Computed values

| Formula | Symmetry | System | measured | Theory | Result |
|---|---|---|---|---|---|
| Na4NiPtSe4 | Cm | - | - | DFT-PBEsol | lattice parameter a 10.75 Å; lattice parameter b 3.599 Å; c-axis lattice parameter 11.22 Å; ρ_calc 5.064 g/cm3; average distance from each atom to its closest neighbor 2.621 Å; angle between the a and c axes of the conventional cell 90.04 ° |
| BaGa2Se4 | Cccm, #66 | (010) plane strained biaxially by +0.75% | unstrained BaGa2Se4 (SrAl2Se4 type, Cccm): density 4.78 g/cm³ (directly measured density) | DFT-r2SCAN | lattice parameter a 6.349 Å; lattice parameter b 11.33 Å; c-axis lattice parameter 11.55 Å; ρ_calc 4.738 g/cm3; average distance from each atom to its closest neighbor 2.558 Å; minimum first-shell coordination distance d_min of Ba 3.407 Å |
| W2Fe6SiGe3 | I4mm | -2.4% biaxial strain in the (001) plane | - | DFT-r2SCAN | lattice parameter a 3.834 Å; c-axis lattice parameter 18.66 Å; ρ_calc 11.49 g/cm3; average distance from each atom to its closest neighbor 2.413 Å; minimum first-shell coordination distance d_min of Ge 2.351 Å; longest Ge bond length in the first coordination shell 2.440 Å |
| Ca2HfTiO6 | I4/m | - | - | DFT-HSE06 | lattice parameter a 5.488 Å; c-axis lattice parameter 7.953 Å; ρ_calc 5.581 g/cm3; average distance from each atom to its closest neighbor 2.058 Å; minimum first-shell coordination distance d_min of Ti 1.939 Å; longest Ti bond length in the first coordination shell 1.953 Å |